| formula | space group | theory | remark | mixing energy relative to CuBiS₂ and CuSbS₂ in the Pnma structure [meV per atom] |
|---|---|---|---|---|
| Cu₂BiSbS₄ | Pmn2₁ | GGA-PBE | doubtful: it includes the strain energy of another functional's geometry | 1.364 |